Computed values

[transition-state theory on rev-vdW-DF2//r²SCAN+rVV10] bare TiN(100), reaction SiMe3(NMe2) → C5H14NSi* + H* (by C-H scission, on the surface's metal atoms; SiMe3(NMe2) = (dimethylamino)trimethylsilane), 1.16 nm² cell, gas at 10 Pa (remark: this method missed its lab check on sticking probabilities): Arrhenius activation energy for reaction from the adsorbed state (250 °C) = 1.40 eV, log k (base 10, k in s⁻¹) for the surface reaction from the adsorbed state at 250 °C = -1.2, log10 of the back-reaction rate constant in s⁻¹ at 250 °C = 2.6, log10 γ (γ = reaction probability per collision) at 250 °C = -12.1
[transition-state theory on r²SCAN+rVV10] amorphous SiO2 with 4.1 OH per nm², reaction O-H* + Ru(EtCp)(dmpd) → O-Ru(EtCp)* + Hdmpd (Ru(EtCp)(dmpd) = (2,4-dimethylpentadienyl)(ethylcyclopentadienyl)ruthenium) at a full inhibitor layer of trimethoxy(propyl)silane (bound by Si(nPr)(OMe)3 + H* → SiC5H13O2* + CH4O; 2.8 per nm²), 1.45 nm² cell, gas at 10 Pa (remark: not checked against measurements; from a constrained structure, not a true saddle; one patch of a glass that a learned potential made; the slab has a lower form; with estimated vibrations): Arrhenius activation energy for reaction from the adsorbed state (250 °C) = 3.98 eV, log10 A (s⁻¹), reaction from the adsorbed state, 250 °C = 13.4, log k (base 10, k in s⁻¹) for the surface reaction from the adsorbed state at 250 °C = -25.0, log10 γ (γ = reaction probability per collision) at 250 °C = -38.8
[transition-state theory on optB88-vdW//r²SCAN+rVV10] pristine W(110), reaction AlMe2(OiPr) → AlC4H10O* + CH3* (AlMe2(OiPr) = isopropoxodimethylaluminium) at a full inhibitor layer of aniline (bound by aniline → C6H6N* + ½ H2; 2.0 per nm²), A = 1.48 nm², P = 10 Pa (remark: not checked against measurements; a higher saddle may lie on the way; with estimated vibrations): Arrhenius activation energy for reaction from the adsorbed state (250 °C) = 0.20 eV, log k (base 10, k in s⁻¹) for the surface reaction from the adsorbed state at 250 °C = 11.1, log10 of the back-reaction rate constant in s⁻¹ at 250 °C = 10.4, lg(rf / s⁻¹) per site, reverse reaction excluded, T = 250 °C = 4.3
[transition-state theory on r²SCAN+rVV10] amorphous TiO2 surface bearing 4.1 OH groups per nm², reaction O-H* + Ru(tmm)(CO)3 → O-Ru(CO)3(tmm·H)* (Ru(tmm)(CO)3 = tricarbonyl(trimethylenemethane)ruthenium) at a full inhibitor layer of acetylacetone (enol) (bound by Hacac + OH* → C5H7O2* + H2O; 2.0 per nm²), less one molecule per cell,, A = 1.46 nm², P = 10 Pa (remark: not checked against measurements; one patch of a glass that a learned potential made; with estimated vibrations): Arrhenius activation energy for reaction from the adsorbed state (250 °C) = 1.07 eV, log10 A (s⁻¹), reaction from the adsorbed state, 250 °C = 12.7, log k (base 10, k in s⁻¹) for the surface reaction from the adsorbed state at 250 °C = 2.4, log10 of the back-reaction rate constant in s⁻¹ at 250 °C = 5.6, lg(rf / s⁻¹) per site, reverse reaction excluded, T = 250 °C = -4.4
[transition-state theory on optB88-vdW//r²SCAN+rVV10] amorphous Al2O3 surface bearing 7.2 OH groups per nm², reaction O-H* + Ru(EtCp)(NC4H4) → O-Ru(EtCp)* + pyrrole (Ru(EtCp)(NC4H4) = (ethylcyclopentadienyl)(pyrrolyl)ruthenium), A = 1.11 nm², P = 10 Pa (remark: r2SCAN+rVV10 missed its lab check on sticking probabilities; a lower path may exist; one patch of a glass that a learned potential made; the slab has a lower form): Arrhenius activation energy for reaction from the adsorbed state (250 °C) = 1.72 eV, log k (base 10, k in s⁻¹) for the surface reaction from the adsorbed state at 250 °C = -2.7, log10 of the back-reaction rate constant in s⁻¹ at 250 °C = 10.5, log10 γ (γ = reaction probability per collision) at 250 °C = -2.0
[transition-state theory on optB88-vdW//r²SCAN+rVV10] pristine Ru(0001), reaction C6H18NSi2* + H2O → SiMe3(NHSiMe3) + OH* at a full inhibitor layer of hexamethyldisilazane (bound by SiMe3(NHSiMe3) → Si2C6H18N* + ½ H2; 1.9 per nm²), A = 1.57 nm², P = 10 Pa (remark: r2SCAN+rVV10 missed its lab check on layers' densities and losses): Arrhenius activation energy for reaction from the adsorbed state (250 °C) = 0.70 eV, log k (base 10, k in s⁻¹) for the surface reaction from the adsorbed state at 250 °C = 6.7, log10 of the back-reaction rate constant in s⁻¹ at 250 °C = 5.2, Arrhenius activation energy for product desorption into the gas phase at 250 °C = 1.04 eV, log10(k_des/s⁻¹) of the gaseous product at 250 °C = 7.4, log10 γ (γ = reaction probability per collision) at 250 °C = -6.2
[transition-state theory on r²SCAN+rVV10] pristine Mo(110), reaction MoO2(acac)2 → C10H13MoO6* + H* (by C-H scission; MoO2(acac)2 = bis(acetylacetonato)dioxomolybdenum) at a full inhibitor layer of butanethiol (bound by BuSH → C4H9S* + ½ H2; 5.9 per nm²), A = 1.54 nm², P = 10 Pa (remark: not checked against measurements; from a constrained structure, not a true saddle; the inhibitors move aside, over an unknown barrier; with estimated vibrations): Arrhenius activation energy for reaction from the adsorbed state (250 °C) = 4.68 eV, log10 A (s⁻¹), reaction from the adsorbed state, 250 °C = 9.4, log k (base 10, k in s⁻¹) for the surface reaction from the adsorbed state at 250 °C = -35.6, log10 γ (γ = reaction probability per collision) at 250 °C = -47.4
[transition-state theory on rev-vdW-DF2//r²SCAN+rVV10] pristine Cu(111), reaction HfCp2Me2 → Hf(C5H5)2Me* + Me* (HfCp2Me2 = bis(cyclopentadienyl)dimethylhafnium), A = 0.88 nm², P = 10 Pa (remark: this method missed its lab check on sticking probabilities; a lower path may exist; with estimated vibrations): Arrhenius activation energy for reaction from the adsorbed state (250 °C) = 0.87 eV, log k (base 10, k in s⁻¹) for the surface reaction from the adsorbed state at 250 °C = 3.1, log10 of the back-reaction rate constant in s⁻¹ at 250 °C = 5.7, lg(rf / s⁻¹) per site, reverse reaction excluded, T = 250 °C = -4.1
[transition-state theory on ωB97M-V//r²SCAN+rVV10] amorphous HfO2 surface bearing 6.7 OH groups per nm², reaction O-H* + Hf(OtBu)4 → O-Hf(OtBu)3* + tBuOH (Hf(OtBu)4 = tetrakis(tert-butoxo)hafnium) at a full inhibitor layer of aniline (bound by aniline + OH* → C6H6N* + H2O; 4.2 per nm²), A = 1.19 nm², P = 10 Pa (remark: not checked against measurements; a surface atom is drawn up, over an unknown barrier; an unconfirmed saddle; crowded by its periodic images; one patch of a glass that a learned potential made; with estimated vibrations): Arrhenius activation energy for reaction from the adsorbed state (250 °C) = 2.26 eV, log k (base 10, k in s⁻¹) for the surface reaction from the adsorbed state at 250 °C = -13.0
[transition-state theory on optB88-vdW//r²SCAN+rVV10] NH2/NH-terminated amorphous Si3N4 (4.3 NH2/nm², 4.3 NH/nm²), reaction N-H* + Hf(NMe2)4 → N-Hf(NMe2)3* + HNMe2 (Hf(NMe2)4 = tetrakis(dimethylamido)hafnium) at a full inhibitor layer of pivalic acid (bound by tBuCOOH + NH2* → C5H9O2* + NH3; 3.4 per nm²), less one molecule per cell,, A = 1.16 nm², P = 10 Pa (remark: not checked against measurements; its edge-sharing tetrahedra may be unusually reactive; one patch of a glass that a learned potential made; the slab has a lower form; with estimated vibrations): Arrhenius activation energy for reaction from the adsorbed state (250 °C) = 2.55 eV, log k (base 10, k in s⁻¹) for the surface reaction from the adsorbed state at 250 °C = -16.0, log10 of the back-reaction rate constant in s⁻¹ at 250 °C = 10.0, log10 γ (γ = reaction probability per collision) at 250 °C = -25.8
[transition-state theory on optB88-vdW//r²SCAN+rVV10] Si(110):H with one Si–H bond per top-layer atom, reaction Si-H* + SiH3Me → Si-SiH2Me* + H2 (SiH3Me = methylsilane), A = 1.25 nm², P = 10 Pa (remark: r2SCAN+rVV10 missed its lab check on sticking probabilities; a lower path may exist): Arrhenius activation energy for reaction from the adsorbed state (250 °C) = 2.45 eV, log k (base 10, k in s⁻¹) for the surface reaction from the adsorbed state at 250 °C = -11.8, log10 of the back-reaction rate constant in s⁻¹ at 250 °C = -13.1, log10 γ (γ = reaction probability per collision) at 250 °C = -24.5
[transition-state theory on rev-vdW-DF2//r²SCAN+rVV10] OH-covered Cu2O(100) (5.6 bridging OH per nm²), a model for native Cu oxide, reaction HfCl4 → HfCl3* + Cl* at a full inhibitor layer of (dimethylamino)trimethylsilane (bound by SiMe3(NMe2) + H* → SiC3H9* + C2H7N; 2.8 per nm²), A = 1.43 nm², P = 10 Pa (remark: not checked against measurements; with estimated vibrations): Arrhenius activation energy for reaction from the adsorbed state (250 °C) = 1.32 eV, log k (base 10, k in s⁻¹) for the surface reaction from the adsorbed state at 250 °C = -1.7, log10 γ (γ = reaction probability per collision) at 250 °C = -16.2